Calculated properties

[LDA] CrB₄ (space group No. 71): density of states within about 0.2 eV of the Fermi level = 0.112 states/eV per atom
[WC] Sn₂Ni₃Cu₃ (space group No. 69), (100)-plane biaxial strain: +1.5%: density of states within about 0.2 eV of the Fermi level = 0.579 states/eV per atom
[r2SCAN] AuBa (space group No. 194): density of states within about 0.2 eV of the Fermi level = 0.632 states/eV per atom, mean Fermi velocity = 4.858 10⁵ m/s, Drude plasma energy (mean over directions) = 3.827 eV, Drude plasma energy (in the basal plane) = 2.772 eV, Drude plasma energy (along c) = 5.344 eV, resistivity times mean free path, ρλ (mean over directions) = 20.45 10⁻¹⁶ Ω m²
[HISS] CrB-type VB (space group No. 63): density of states within about 0.2 eV of the Fermi level = 0.193 states/eV per atom, mean Fermi velocity = 4.992 10⁵ m/s